Computed values

At the r2SCAN meta-GGA level, amorphous B15Co65Cr6Hf14 alloy (remark: a learned potential made the glass) shows a harmonic c_V at 500 K of 0.350 J/(g K) and a harmonic c_V at 600 K of 0.355 J/(g K).
At the r2SCAN+rVV10 level, a-As22Se12Te66 (remark: a learned potential made the glass) shows a harmonic c_V at 100 K of 0.183 J/(g K), a harmonic c_V at 150 K of 0.204 J/(g K), a harmonic c_V at 200 K of 0.213 J/(g K), a harmonic c_V at 250 K of 0.217 J/(g K), a harmonic c_V at 300 K of 0.220 J/(g K) and a harmonic c_V at 400 K of 0.223 J/(g K).
At the r2SCAN+rVV10 level, a-Sb45Te55 (remark: a learned potential made the glass) shows a harmonic c_V at 500 K of 0.198 J/(g K) and a harmonic c_V at 600 K of 0.199 J/(g K).
At the r2SCAN+rVV10 level, a-Zn0.5Ga0.27Si0.17Ge0.06O1.365 (remark: a learned potential made the glass) shows a harmonic c_V at 500 K of 0.624 J/(g K) and a harmonic c_V at 600 K of 0.648 J/(g K).
At the r2SCAN+rVV10 level, a-Sn0.65In0.25Ga0.1O1.825 (remark: a learned potential made the glass) shows a harmonic c_V at 100 K of 0.159 J/(g K), a harmonic c_V at 150 K of 0.237 J/(g K), a harmonic c_V at 200 K of 0.298 J/(g K), a harmonic c_V at 250 K of 0.343 J/(g K), a harmonic c_V at 300 K of 0.377 J/(g K) and a harmonic c_V at 400 K of 0.419 J/(g K).
According to r2SCAN+rVV10, a-Si0.6Al0.4OxNy (N/(N+O) = 0.31) (remark: a learned potential made the glass) has a harmonic c_V at 100 K of 0.216 J/(g K), a harmonic c_V at 150 K of 0.377 J/(g K), a harmonic c_V at 200 K of 0.519 J/(g K), a harmonic c_V at 250 K of 0.639 J/(g K), a harmonic c_V at 300 K of 0.739 J/(g K) and a harmonic c_V at 400 K of 0.886 J/(g K).
At the r2SCAN meta-GGA level, amorphous Co87Zr7B6 (remark: a learned potential made the glass; some cells are partly ordered) shows a harmonic c_V at 500 K of 0.413 J/(g K) and a harmonic c_V at 600 K of 0.417 J/(g K).
At the r2SCAN+rVV10 level, a-Sn0.79Ga0.21O1.895 (remark: a learned potential made the glass) shows a harmonic c_V at 100 K of 0.158 J/(g K), a harmonic c_V at 150 K of 0.240 J/(g K), a harmonic c_V at 200 K of 0.305 J/(g K), a harmonic c_V at 250 K of 0.354 J/(g K), a harmonic c_V at 300 K of 0.390 J/(g K) and a harmonic c_V at 400 K of 0.436 J/(g K).
According to r2SCAN+rVV10, a-Si–H (88 at.% Si and 12 at.% H, mass density 2.167 g cm⁻³) (remark: a learned potential made the glass) has a harmonic c_V at 100 K of 0.305 J/(g K), a harmonic c_V at 150 K of 0.476 J/(g K), a harmonic c_V at 200 K of 0.607 J/(g K), a harmonic c_V at 250 K of 0.699 J/(g K), a harmonic c_V at 300 K of 0.762 J/(g K) and a harmonic c_V at 400 K of 0.840 J/(g K).
According to r2SCAN meta-GGA, amorphous Mo65Ni35 alloy (remark: a learned potential made the glass) has a harmonic c_V at 100 K of 0.182 J/(g K), a harmonic c_V at 150 K of 0.235 J/(g K), a harmonic c_V at 200 K of 0.260 J/(g K), a harmonic c_V at 250 K of 0.274 J/(g K), a harmonic c_V at 300 K of 0.282 J/(g K) and a harmonic c_V at 400 K of 0.290 J/(g K).
At the r2SCAN+rVV10 level, a-Hf0.51Al0.49O1.755 (remark: a learned potential made the glass) shows a harmonic c_V at 500 K of 0.450 J/(g K) and a harmonic c_V at 600 K of 0.469 J/(g K).
According to r2SCAN+rVV10, amorphous Si86Ca14 oxynitride with 25% N (remark: a learned potential made the glass) has a harmonic c_V at 500 K of 0.945 J/(g K) and a harmonic c_V at 600 K of 1.01 J/(g K).
At the r2SCAN+rVV10 level, amorphous Hf55Ti45 oxide (remark: a learned potential made the glass) shows a harmonic c_V at 100 K of 0.144 J/(g K), a harmonic c_V at 150 K of 0.222 J/(g K), a harmonic c_V at 200 K of 0.284 J/(g K), a harmonic c_V at 250 K of 0.331 J/(g K), a harmonic c_V at 300 K of 0.366 J/(g K) and a harmonic c_V at 400 K of 0.411 J/(g K).
According to r2SCAN meta-GGA, amorphous Mo72Nb12Ti16 alloy (remark: a learned potential made the glass; some cells are partly ordered) has a harmonic c_V at 100 K of 0.181 J/(g K), a harmonic c_V at 150 K of 0.228 J/(g K), a harmonic c_V at 200 K of 0.250 J/(g K), a harmonic c_V at 250 K of 0.261 J/(g K), a harmonic c_V at 300 K of 0.268 J/(g K) and a harmonic c_V at 400 K of 0.275 J/(g K).
At the r2SCAN meta-GGA level, amorphous Fe91Ta9 alloy (remark: a learned potential made the glass; some cells are partly ordered) shows a harmonic c_V at 500 K of 0.357 J/(g K) and a harmonic c_V at 600 K of 0.360 J/(g K).
At the r2SCAN+rVV10 level, amorphous In42Sn27Ge18Zr13 oxide (remark: a learned potential made the glass) shows a harmonic c_V at 100 K of 0.170 J/(g K), a harmonic c_V at 150 K of 0.251 J/(g K), a harmonic c_V at 200 K of 0.313 J/(g K), a harmonic c_V at 250 K of 0.360 J/(g K), a harmonic c_V at 300 K of 0.394 J/(g K) and a harmonic c_V at 400 K of 0.439 J/(g K).
According to r2SCAN+rVV10, a-Ag11S39Sb33Te17 (remark: a learned potential made the glass) has a harmonic c_V at 100 K of 0.204 J/(g K), a harmonic c_V at 150 K of 0.240 J/(g K), a harmonic c_V at 200 K of 0.258 J/(g K), a harmonic c_V at 250 K of 0.268 J/(g K), a harmonic c_V at 300 K of 0.274 J/(g K) and a harmonic c_V at 400 K of 0.281 J/(g K).
At the r2SCAN+rVV10 level, a-Ga7Se93 (remark: a learned potential made the glass) shows a harmonic c_V at 100 K of 0.230 J/(g K), a harmonic c_V at 150 K of 0.269 J/(g K), a harmonic c_V at 200 K of 0.288 J/(g K), a harmonic c_V at 250 K of 0.298 J/(g K), a harmonic c_V at 300 K of 0.304 J/(g K) and a harmonic c_V at 400 K of 0.310 J/(g K).
At the r2SCAN+rVV10 level, amorphous In91Sn9 oxide (remark: a learned potential made the glass) shows a harmonic c_V at 100 K of 0.164 J/(g K), a harmonic c_V at 150 K of 0.237 J/(g K), a harmonic c_V at 200 K of 0.292 J/(g K), a harmonic c_V at 250 K of 0.332 J/(g K), a harmonic c_V at 300 K of 0.360 J/(g K) and a harmonic c_V at 400 K of 0.395 J/(g K).
According to r2SCAN+rVV10, amorphous Zr64Si36 oxide (remark: a learned potential made the glass) has a harmonic c_V at 100 K of 0.196 J/(g K), a harmonic c_V at 150 K of 0.308 J/(g K), a harmonic c_V at 200 K of 0.397 J/(g K), a harmonic c_V at 250 K of 0.466 J/(g K), a harmonic c_V at 300 K of 0.518 J/(g K) and a harmonic c_V at 400 K of 0.591 J/(g K).
According to r2SCAN+rVV10, amorphous Si89Ca11 oxide (remark: a learned potential made the glass) has a harmonic c_V at 500 K of 0.955 J/(g K) and a harmonic c_V at 600 K of 1.02 J/(g K).
At the r2SCAN+rVV10 level, a-Hf0.71Al0.29OxNy (N/(N+O) = 0.1) (remark: a learned potential made the glass) shows a harmonic c_V at 500 K of 0.372 J/(g K) and a harmonic c_V at 600 K of 0.387 J/(g K).
According to r2SCAN+rVV10, a-O0.6364Y0.1818Si0.1818 (remark: a learned potential made the glass) has a harmonic c_V at 100 K of 0.218 J/(g K), a harmonic c_V at 150 K of 0.331 J/(g K), a harmonic c_V at 200 K of 0.420 J/(g K), a harmonic c_V at 250 K of 0.488 J/(g K), a harmonic c_V at 300 K of 0.543 J/(g K) and a harmonic c_V at 400 K of 0.620 J/(g K).
At the r2SCAN meta-GGA level, amorphous B12Co70P18 alloy (remark: a learned potential made the glass) shows a harmonic c_V at 500 K of 0.490 J/(g K) and a harmonic c_V at 600 K of 0.498 J/(g K).